Simulation summary

low-density amorphous InGaZnO4 (5.24 g/cm³), Ga atom (bonded to 4 O at 1.81 to 1.88 Å), defect-free, melt-quenched sample 4; r2SCAN with semicore states (remark: such values missed their lab check; a learned potential made the glass); ⁷¹Ga C_Q: 15.6 MHz